Crystal  Theory  Remark  pK_a at 25 °C  Standard free energy of reaction (ΔG°_r, 25 °C) [kJ mol⁻¹]
acid dissociation [MgCl(H₂O)₅]⁺ ⇌ [MgCl(OH)(H₂O)₄] + H⁺ in water  ωB97M-V/SMD//B3LYP-D4 with no outer waters and a literature proton hydration energy  this method missed its lab check; the method's mean absolute error on like measurements is 4.1 log units  12.2  69.7